Q: What does r2SCAN + spin-orbit coupling give for CsCl-type LuPd (remark: not checked against measurements)?
A: The specific Sharvin conductance, (001) plane is 0.785 ×10¹⁵ S/m², the specific Sharvin conductance, (110) plane is 0.889 ×10¹⁵ S/m², the specific Sharvin conductance, (111) plane is 0.933 ×10¹⁵ S/m² and the ⟨G/A⟩ in the ballistic limit, averaged over all plane normals is 0.882 ×10¹⁵ S/m².

Task: estimate the r2SCAN+rVV10 result for w-AlN with 6.25% O on the anion sublattice and 2.08% compensating vacancies on the cation sublattice ((0001) film at 0% biaxial strain, Al47N45O3 cell, single domain) (remark: this method missed its lab check).
Answer: substrate-clamped piezoelectric constant d33,f in the out-of-plane direction 4.04 pm/V

Q: What does harmonic transition-state theory on rev-vdW-DF2 give for BH3* + F* → BH2* + HF* on Ir(111) predosed to 7.8 F per nm² (cell cross-section 1.03 nm^2) (remark: this method missed its lab check on clean surfaces' barriers; may be too fast, as any rise to the separated fragments isn't counted)?
A: The log10 k_fwd (s⁻¹ per site, unit coverages) at 200 °C is 7.7, the log10 k_fwd (s⁻¹ per site, unit coverages) at 300 °C is 8.7 and the log10 k_fwd (s⁻¹ per site, unit coverages) at 400 °C is 9.3.

Task: estimate the TASK on r2SCAN geometries result for Si-substituted β-Ga2O3 (C2/m, Si on Ga sites, Si/(Si+Ga) = 8.33 at.%, 3.2×10²¹ cm⁻³) (neutral dopant in a periodic supercell, site coordinated by 4 O, undoped r2SCAN lattice parameters, without SOC) (remark: not checked against measurements).
Answer: EV(doped) − EV(undoped) with the host cores aligned -0.089 eV, Bloch character retained by the valence band edge 86 %, projection of the VBM state onto Si 0.2 %, CBM energy of the doped crystal relative to the pristine CBM, after alignment at the host cores -0.171 eV, spectral weight PKm(k) of the conduction band edge state 98 % and silicon character of the conduction band edge 2.2 %

Task: estimate the transition-state theory on r2SCAN+rVV10 result for the reaction AsH2C(CH3)3(g) → AsHC(CH3)3* + H* (dissociative adsorption) at the two atoms of the upper terrace's last dimer (bare Si and bare Si) on clean Si(001)-(2×1) with rebonded SB steps (periodic surface cell, 4.73 nm²) (remark: this method missed its lab check on barriers; a bare dimer is flat rather than buckled in some state; other bonds change too; the steps were kept buckled, though a level form with spins is lower in some methods).
Answer: log10 of the surface reaction rate constant in s⁻¹, starting from the adsorbed state, at 400 °C 6.7, log10 of the surface reaction rate constant in s⁻¹, starting from the adsorbed state, at 600 °C 8.1, log10 of the surface reaction rate constant in s⁻¹, starting from the adsorbed state, at 800 °C 8.9 and log10 of the surface reaction rate constant in s⁻¹, starting from the adsorbed state, at 1000 °C 9.5

Q: What does r2SCAN+rVV10//rev-vdW-DF2 give for the reaction RhCp(CO)2* → RhCp(CO)* + CO* on Rh(111) (remark: the same calculation in rev-vdW-DF2 missed its lab check; it probably has a faster way to split; the slab's lower magnetic state isn't used)?
A: The ETS − EIS, with the adsorbed reactant as initial state is 0.04 eV and the transition-state energy referenced to the vapour-phase reactant is -3.60 eV.

Q: What does rev-vdW-DF2 give for the band of the Hf-N stretch of N bonded to two C and Hf (mixed with the rock of CH3 bonded to N; one mode per cell) at the reacting site after the step O-Hf(C5H5)(NMe2)2* → O-HfH(C5H5)(NMe2)* + MeN=CH2 (earlier: HfCp(NMe2)3 binds at O-H and loses NMe2 as HNMe2) on alpha-cristobalite SiO2 (101) surface carrying 4.9 × 10¹⁴ single silanols/cm² (supercell cross-section 1.6 nm²) (remark: not checked against measurements; the product may have lower forms)?
A: The IIR per cell (E ⊥ surface) is 2.2 km/mol.

Task: estimate the rev-vdW-DF2 result for CH3CH2CH3 on Si-terminated hexagonal MoSi2(10-11) (remark: this method missed its lab check).
Answer: E_ads (negative if bound) -0.33 eV and ΔE_form (ref. CH4(g) and H2(g)) 1.00 eV

Task: estimate the r2SCAN result for the N_i defect in monoclinic hafnium oxide (q = +1, point group C1).
Answer: shortest N–O bond length at the defect 1.462 Å and total spin moment m_spin 0 Bohr magnetons

Q: What does ωB97M-V//ωB97X-D3(BJ) give for gaseous FeF(CO)3 (name: tricarbonylfluoroiron) (remark: a ground state's spin is unsure)?
A: The Fe 3d character of the orbital vacated on vertical ionization is 75 %, the C 2p character of the orbital vacated on vertical ionization is 12 %, the O 2p character of the orbital vacated on vertical ionization is 9 % and the hole-orbital RMS radius (vertical ionisation) is 1.4 Å.

Task: estimate the scalar-relativistic r2SCAN result for an isolated pair of neutral Cr and Au atoms (lowest electronic state found, spin-unrestricted).
Answer: ⟨S²⟩ value at R = 2.2 Å 8.80

Task: estimate the r2SCAN+rVV10//rev-vdW-DF2 result for AlH3(N(CH3)3)* → AlH3* + N(CH3)3* on Al/Sc-terminated Al3Sc(111) (remark: this method puts whole depositions too far uphill).
Answer: energy change of the surface reaction, each species adsorbed on its own -0.02 eV

Q: What does PBEsol (partly with r2SCAN force constants) + T-matrix and Boltzmann transport give for the W_Ga defect in ZB gallium arsenide (defect density 1e20 cm-3, +1 charge state, 2 unpaired spins, electron-phonon scattering not included) (remark: the same calculation in r2SCAN missed its lab check on dopants that give free carriers; the defect's scattering is probably a little low; leaves out scattering by the defect's spin or reorientation)?
A: The relative lowering of the 300 K lattice thermal conductivity is 41 % and the defect-induced thermal resistivity at 300 K is 20 m K/kW.

Task: estimate the PBE0-D3(BJ) result for gaseous GaH2(nPr).
Answer: Ga-H bond length (central atom to ligand) 1.560 Å, Ga-C bond length (central atom to ligand) 1.964 Å, IAO atomic charge at the Ga centre 0.59 e and Bader charge of the central Ga atom 1.21 e

Q: What does r2SCAN give for a free-standing [100] nanowire (d = 0.85 nm) of CoSi2 (cobalt disilicide) (Fm-3m, No. 225) (24-atom Co8Si16 repeat unit) (remark: magnetic here, unlike the bulk, perhaps spuriously)?
A: The average relaxation-induced bond strain with respect to the ideal as-cut geometry is -0.5 % and the maximum transverse internuclear separation d_max in the wire is 8.0 Å.

Q: What does HSE06 ΔSCF give for an O atom (bonded to 1 Si at 1.58 Å and 1 In at 1.98 Å with an angle of 141°; 0.2 Å into the amorphous InGaZnO4 from the interface) in a stack of a-SiO2/a-InGaZnO4 stack (model 2) (remark: atoms' shifts narrowly missed their lab check; one small model of the interface)?
A: The O 1s BE shift (reference: mean peak position inside the amorphous InGaZnO4 film) is 0.42 eV.